{"formula": "La2ScInN", "sg": "P4/mmm, no. 123", "xc": "r2SCAN+SOC", "electronic DOS in a window of about ±0.4 eV centered on the Fermi energy [states/eV per atom]": 0.734}